| formula | space group | case | method | remark | result |
|---|---|---|---|---|---|
| β-Ga2O3 | - | Cd substitutional on Ga, charge 0, spin 1/2, on the Ga site with 6 O at a mean 2.00 Å, about C1 symmetry, nucleus: O with 2 Ga at 1.81 to 1.90 Å and 1 Cd at 2.17 Å, 3.42 Å from the atom with the most spin | r²SCAN on HSE06 geometries | - | quadrupole coupling eQVzz/h of ¹⁷O 4.22 MHz; net spin on the atom (in its Voronoi cell) 0.071 electrons |
| monoclinic HfO2 | P21/c | Sr substitutional on Hf paired with a Nb substitutional on Hf, charge -2, spin 1/2, about C1 symmetry, nucleus: O with 3 Hf at 2.06 to 2.31 Å and 1 Nb at 2.32 Å, 2.32 Å from the atom with the most spin | DD-PBE0 on HSE06 geometries | the sign means little, as η is near 1 | quadrupole coupling eQVzz/h of ¹⁷O 1.13 MHz |
| sapphire (Al2O3) | - | Cl substitutional on O paired with a Cl substitutional on O, charge +1, spin 1/2, about C1 symmetry, nucleus: O with 4 Al at 1.84 to 1.97 Å, 2.6 Å from the atom with the most spin | r²SCAN on HSE06 geometries | this charge is never the stable one | quadrupole coupling eQVzz/h of ¹⁷O 2.01 MHz; net spin on the atom (in its Voronoi cell) 0.099 electrons |
| HfSiO4 | I41/amd | vanadium substitutional on Hf, charge -1, spin 1, about Cs symmetry, nucleus: O with 1 Si at 1.62 Å, 1 V at 2.16 Å and 1 Hf at 2.21 Å, 2.16 Å from the atom with the most spin | r²SCAN on HSE06 geometries | - | quadrupole coupling eQVzz/h of ¹⁷O 2.99 MHz; net spin on the atom (in its Voronoi cell) 0.020 electrons |
| HfZrO4 | Pc | Sc substitutional on Hf paired with a F substitutional on O, polar orthorhombic phase, Hf and Zr in alternate (001) planes, charge +1, spin 1/2, on the O site with 2 Hf and 1 Zr at a mean 2.11 Å, about C1 symmetry, nucleus: O with 2 Zr at 2.16 to 2.27 Å and 1 Sc at 2.25 Å, with the most spin | r²SCAN on HSE06 geometries | a lower, rearranged state exists | quadrupole coupling eQVzz/h of ¹⁷O -11.8 MHz; net spin on the atom (in its Voronoi cell) 0.709 electrons |
| baddeleyite (ZrO2) | - | Ir substitutional on Zr, charge +2, spin 3/2, about C1 symmetry, nucleus: O with 1 Ir at 1.94 Å and 3 Zr at 2.29 to 2.67 Å, 1.94 Å from the atom with the most spin | r²SCAN on HSE06 geometries | - | quadrupole coupling eQVzz/h of ¹⁷O -4.26 MHz; net spin on the atom (in its Voronoi cell) 0.242 electrons |
| rutile GeO2 | P42/mnm | Ag substitutional on Ge, charge -1, spin 1, about D2h symmetry, nucleus: O with 3 Ge at 1.87 to 1.90 Å, 4.46 Å from the atom with the most spin, mean of 8 alike | r²SCAN on HSE06 geometries | - | quadrupole coupling eQVzz/h of ¹⁷O 7.88 MHz; net spin on the atom (in its Voronoi cell) 0.008 electrons |